Computed values

Calculations on Ti4SiCN (space group Cmc21) with r2SCAN yield a D_calc of 4.710 g cm⁻³, a ⟨d_NN⟩ of 2.158 Å, an a-axis length of 3.132 Å, a cell parameter along the b axis of 10.26 Å, a c of 10.78 Å and a N–neighbour distance averaged over the 6 closest atoms of 2.124 Å.
With HSE06, we obtain for the (110) facet of WVO4 (space group I41md) (t_film = 4.7 Å) a maximum local spin moment of 1.476 Bohr magnetons.
With PBEsol, we obtain for the (100) facet of CeFe2P2 (space group I4/mmm) (t_film = 3.8 Å) a surface energy σ of 1.97 J/m^2.
With PET-OMat-S (machine-learned potential), we obtain for PtCo2RuAl4 (space group I4/mmm) a Debye temperature from elastic wave velocities of 460.7 K.
With PBEsol, we obtain for a neutral Pd-site vacancy (V_Pd) in BaPd2Al5 (space group Immm) (32-atom host supercell) a mean density of states in a window of roughly ±0.4 eV centred on E_F of 0.369 states/eV per atom.
With vdW-DF2, we obtain for the (10-11) facet of Pd2Ni3 (space group R-3m) (t_film = 9.0 Å) a work function of 5.25 eV.
With rVV10, we obtain for an atomically thin sheet of MgVI4 (space group P2/m) (1-layer-thick film) an ionization potential (IP) of 4.84 eV.
With r2SCAN, we obtain for a neutral Al vacancy in NiAl (space group I41/amd) (36-atom cell) a mean density of states in a window of roughly ±0.4 eV centred on E_F of 0.367 states/eV per atom.
Calculations on the (100) facet of TaNi2Al5 (space group I4/mmm) (t_film = 9.8 Å) with r2SCAN+rVV10 yield a mean density of states in a window of roughly ±0.2 eV centred on E_F of 0.325 states/eV per atom.
Calculations on the (001) facet of PtSbSe (space group P213) (t_film = 9.5 Å) with PBEsol yield a work function of 4.71 eV.
With r2SCAN, we obtain for a neutral Nb vacancy in LaGe2NbO8 (space group I-4) (60-atom cell) an avg. 1NN radial relaxation around the defect (+ outward, − inward) of 0.616 Å and a maximum host-atom displacement of 1.174 Å.
Calculations on the (10-10) facet of Sc2Co3Si (space group P63/mmc) (t_film = 4.3 Å) with HISS yield a net spin moment of 0.78 μB per atom.
Calculations on In2Al3Sb5 (space group I-4m2) with LDA (remark: doubtful: it includes the strain energy of another functional's geometry) yield a ΔE_f of -0.11 eV per atom.
Calculations on a Fe substitutional on Zn (Fe_Zn) (site 1 of 8) in ZnS (space group P3m1) (substitution level 1/24) with MACE-MPA-0 (machine-learned potential) yield a ΔE_sub of 1.43 eV.
With r2SCAN, we obtain for the (110) facet of Ta5WC6 (space group C2/m) (t_film = 8.9 Å) a surface energy σ of 2.43 J/m^2.
With MACE-MPA-0 (machine-learned potential), we obtain for a Cu substitutional on Pt (Cu_Pt) (site 2 of 2) in Fe3C-type Pt3Si (substitution level 1/24) a ΔE_sub of 0.37 eV.